Computed values

We ran LDA on Nb2SSiTe (No. 156) and found that its mean atomic volume is 20 Å^3/atom.
When Hf3N7V4 (No. 12) (in the Hf3Nb4N7 lattice) is calculated with HSE06, the electronic DOS in a window of about ±0.4 eV centered on the Fermi energy is 0.123 states/eV per atom.
When AuO2Sr (No. 65) is calculated with HSE06 (remark: doubtful: it includes the strain energy of another functional's geometry), the formation energy per atom is -1.4 eV per atom.
When PbSn2Te4Zn (No. 25) is calculated with PBEsol, the mean atomic volume is 30 Å^3/atom.
We ran optB88-vdW on K2SrTa2O7 (I4/mmm) and found that its formation energy per atom is -3.2 eV per atom.
When CrFeSi2 (Fm-3m) is calculated with RPA@PBEsol (remark: doubtful: it includes the strain energy of another functional's geometry), the formation energy per atom is -0.1 eV per atom.
When Y2Ni2Ga3 (C2/m) (+3% shear strain between [010] and [001]) is calculated with r2SCAN, the electronic DOS in a window of about ±0.2 eV centered on the Fermi energy is 0.676 states/eV per atom, the strain energy per atom is 3.625 meV atom⁻¹ and the shear stress σs is 2.238 GPa.
When AgCuIr4 (No. 38) is calculated with PBEsol, the electronic DOS in a window of about ±0.2 eV centered on the Fermi energy is 1.228 states/eV per atom, the modulus of rigidity (Hill average) is 96.06 GPa, the modulus of elasticity (Hill average) is 258.6 GPa, the ν_VRH is 0.346, the polycrystalline longitudinal sound velocity is 4.696 km/s and the polycrystalline shear wave velocity is 2.280 km/s.